{"compound": "α-In2Se3 homobilayer (both tetrahedrally coordinated sides at the interface) switching from AcBbA BcCaB to AcBbA CaAbC by interlayer sliding", "system": "strain: +2% biaxial, stacking order: bottom → top, anions: uppercase", "method": "DFT-LDA", "remark": "not checked against measurements; a layer's own planes slip at some shifts, so it may keep its form only by symmetry; the LDA lacks long-range dispersion", "interlayer binding energy per unit area [meV/Å^2]": 10.59}
{"compound": "a 5-layer stack of WS2 in AbA BcB CbC BcB AbA stacking", "system": "sites lettered from the bottom, anions in capitals", "method": "r²SCAN+rVV10", "remark": "not checked against measurements", "binding energy per interface between layers [meV/Å^2]": 22.52, "electrostatic potential jump from the vacuum below to the vacuum above [mV]": 0.0, "vertical 2D polarization (up is positive) [pC/m]": 0.000}
{"compound": "AbA/BcB/CaC/AcA-stacked 4-layer WSe2", "system": "anion positions in capital letters, lowest atomic plane first", "method": "r²SCAN+rVV10", "remark": "not checked against measurements", "binding energy per interface between layers [meV/Å^2]": 22.04, "electrostatic potential jump from the vacuum below to the vacuum above [mV]": -96.8, "vertical 2D polarization (up is positive) [pC/m]": -0.857}
{"compound": "5-layer stack of BN in Ab Bc Cb Ba Ac stacking", "system": "anion positions in capital letters, lowest atomic plane first", "method": "r²SCAN+rVV10", "remark": "not checked against measurements", "binding energy per interface between layers [meV/Å^2]": 21.48, "electrostatic potential jump from the vacuum below to the vacuum above [mV]": 364.8, "vertical 2D polarization (up is positive) [pC/m]": 3.230}
{"compound": "5-layer stack of MoS2 in AbA BcB CbC AcA CbC stacking", "system": "anion positions in capital letters, lowest atomic plane first", "method": "r²SCAN+rVV10", "remark": "not checked against measurements", "binding energy per interface between layers [meV/Å^2]": 22.19, "electrostatic potential jump from the vacuum below to the vacuum above [mV]": -54.6, "vertical 2D polarization (up is positive) [pC/m]": -0.483}
{"compound": "4-layer stack of InSe in AbbA BccB AbbA BaaB stacking", "system": "anion positions in capital letters, lowest atomic plane first", "method": "r²SCAN+rVV10", "remark": "not checked against measurements", "binding energy per interface between layers [meV/Å^2]": 14.87, "electrostatic potential jump from the vacuum below to the vacuum above [mV]": -1.0, "vertical 2D polarization (up is positive) [pC/m]": -0.009}
{"compound": "3-layer GaS in γ-type (AbbA BccB CaaC) stacking", "system": "anion positions in capital letters, lowest atomic plane first", "method": "r²SCAN+rVV10", "remark": "not checked against measurements", "binding energy per interface between layers [meV/Å^2]": 15.46, "electrostatic potential jump from the vacuum below to the vacuum above [mV]": -20.2, "vertical 2D polarization (up is positive) [pC/m]": -0.179}
{"compound": "antiparallel bilayer of H-MoTe2 sliding from AbA BaB to AbA CbC stacking", "system": "anion positions in capital letters, lowest atomic plane first", "method": "DFT-LDA", "remark": "not checked against measurements; the LDA lacks long-range dispersion", "interlayer binding energy for AbA BaB stacking [meV/Å^2]": 15.68}
{"compound": "a bilayer of α-In2Se3-type In2S3 (fourfold side up) on α-In2Se3-type In2S3 (fourfold side down) sliding from AbBcA BaCcB to AbBcA CbAaC stacking", "system": "sites lettered from the bottom, anions in capitals", "method": "DFT-LDA", "remark": "not checked against measurements; a layer's own planes slip at some shifts, so it may keep its form only by symmetry; the LDA lacks long-range dispersion", "interlayer binding energy per unit area [meV/Å^2]": 10.14}
{"compound": "bilayer of WSSe (Se-W-S from the bottom) on MoSe2 sliding from AbA BaB to AbA CbC stacking", "system": "stacking sequence read from the bottom up, capital letters denote anions, lattice-matched by strain", "method": "DFT-LDA", "remark": "not checked against measurements; the LDA lacks long-range dispersion", "interlayer binding energy for AbA BaB stacking [meV/Å^2]": 13.61}